compound	system	method	remark	result
amorphous SiO2 with 4.1 OH/nm²	reaction O-[C4H12NSi]* + Ru(EtCp)2 → O-Ru(EtCp)* + [C4H12NSi]EtCp (Ru(EtCp)2 = bis(ethylcyclopentadienyl)ruthenium) at a full inhibitor layer of bis(dimethylamino)dimethylsilane (bound by SiMe2(NMe2)2 + H* → SiC4H12N* + C2H7N; 2.1 per nm²), less one molecule per cell,, 1.45 nm² supercell, gas pressure 10 Pa	transition-state theory on rev-vdW-DF2//r2SCAN+rVV10	not checked against measurements; a higher saddle may lie on the way; an unconfirmed saddle; one patch of a glass that a learned potential made; the reference layer relaxed to a lower form; the slab has a lower form; with estimated vibrations	log10 of the surface reaction rate constant relative to the adsorbed state, k in s⁻¹, T = 250 °C -26.7
amorphous Si3N4 with 4.3 NH2 and 4.3 NH per nm²	reaction MoOF4 → MoOF3* + F*, 1.16 nm² cell, gas at 10 Pa	transition-state theory on HSE06-D3(BJ)//r2SCAN+rVV10	r2SCAN+rVV10 missed its lab check on sticking probabilities; an electron probably moves on adsorption; its edge-sharing tetrahedra may be unusually reactive; one patch of a glass that a learned potential made; the slab has a lower form; with estimated vibrations	log10 of the surface reaction rate constant relative to the adsorbed state, k in s⁻¹, T = 250 °C 1.2
Ru (0001), bare	reaction Hf(OtBu)4 → Hf(OtBu)3* + OtBu* (Hf(OtBu)4 = tetrakis(tert-butoxo)hafnium) at a full inhibitor layer of trimethoxy(propyl)silane (bound by Si(nPr)(OMe)3 → SiC6H15O3* + ½ H2; 1.9 per nm²), less one molecule per cell,, 1.57 nm² supercell, gas pressure 10 Pa	transition-state theory on optB88-vdW//r2SCAN+rVV10	not checked against measurements; with estimated vibrations	log10 of the surface reaction rate constant relative to the adsorbed state, k in s⁻¹, T = 250 °C -10.0
amorphous HfO2 with 6.7 OH per nm², carrying the product of Ru(dmbd)(CO)3 → Ru(dmbd)(CO)2* + CO	reaction Ru(dmbd)(CO)2* + H2 → Ru(dmbd)(CO)(H2)* + CO, 1.19 nm² cell, gas at 10 Pa	transition-state theory on HSE06-D3(BJ)//r2SCAN+rVV10	not checked against measurements; a higher saddle may lie on the way; one patch of a glass that a learned potential made; the ligand could probably leave far faster unaided; the precursor's own reaction is doubtful; the saddle covers only part of the step; with estimated vibrations	log10 of the surface reaction rate constant relative to the adsorbed state, k in s⁻¹, T = 250 °C -0.2
amorphous Al2O3 with 7.2 OH/nm²	reaction O-H* + MoCl5 → O-MoCl4* + HCl at a full inhibitor layer of butylphosphonic acid (bound by BuPO3H2 + OH* → PC4H10O3* + H2O; 5.4 per nm²), less one molecule per cell,, 1.11 nm² supercell, gas pressure 10 Pa	transition-state theory on HSE06-D3(BJ)//r2SCAN+rVV10	not checked against measurements; from a constrained structure, not a true saddle; one patch of a glass that a learned potential made; the reference layer relaxed to a lower form; the slab has a lower form; the true top may be higher; with estimated vibrations	log10 of the surface reaction rate constant relative to the adsorbed state, k in s⁻¹, T = 400 °C -8.2
W (110), bare	reaction [C2H3O2]* + Hf(NEtMe)4 → NEtMe* + [C2H3O2]Hf(NEtMe)3* (Hf(NEtMe)4 = tetrakis(ethylmethylamido)hafnium) at a full inhibitor layer of acetic acid (bound by AcOH → C2H3O2* + ½ H2; 7.4 per nm²), 1.48 nm² supercell, gas pressure 10 Pa	transition-state theory on optB88-vdW//r2SCAN+rVV10	not checked against measurements; a surface atom is drawn up, over an unknown barrier; from a constrained structure, not a true saddle; with estimated vibrations	log10 of the surface reaction rate constant relative to the adsorbed state, k in s⁻¹, T = 250 °C -66.6